Computed values

Compound & Symmetry & Method & Volume per atom [Å³/atom] \\
\hline
MgRuO₄ (magnesium ruthenium oxide) & P2/c & r2SCAN & 10.7 \\
Sr₄Te₃ (strontium telluride) & R3̄m & optB86b-vdW & 40.2 \\
MoSeS (molybdenum sulfide selenide) & P3̄m1 & r²SCAN+D4 & 19.6 \\
YB₆ (yttrium hexaboride) & Pm3̄m & r2SCAN & 9.8 \\
Th-Cu-Al compound ThCu₆Al₆ & Immm & r2SCAN & 14.7 \\
Y₃Te₄ (yttrium telluride) & Cmmm & r2SCAN & 33.0 \\
Nb₃Ru₅B₂ (niobium ruthenium boride) & P4/mbm & r2SCAN & 13.3 \\
Sr₃P₂O₂S₆ & C2/m & HSE06 & 21.6 \\